DFT results

With r²SCAN+rVV10, we obtain for HfTiS<sub>4</sub> (No. 12) (at T = 300 K) a 50% thermal conductivity accumulation frequency of 41 cm⁻¹ and a 90% thermal conductivity accumulation frequency of 128 cm⁻¹. With r²SCAN, we obtain for AgMnCr<sub>4</sub>Se<sub>8</sub> (No. 216) (at T = 300 K) a 50% thermal conductivity accumulation frequency of 33 cm⁻¹ and a 90% thermal conductivity accumulation frequency of 94 cm⁻¹. Calculations on As<sub>2</sub>SeS<sub>2</sub> (No. 14) (at T = 300 K) with r²SCAN+rVV10 yield a 50% thermal conductivity accumulation frequency of 31 cm⁻¹ and a 90% thermal conductivity accumulation frequency of 103 cm⁻¹. With r²SCAN, we obtain for Sr<sub>2</sub>ZnCoO<sub>2</sub>Se<sub>2</sub> (No. 156) (at T = 300 K) a 50% thermal conductivity accumulation frequency of 65 cm⁻¹ and a 90% thermal conductivity accumulation frequency of 136 cm⁻¹.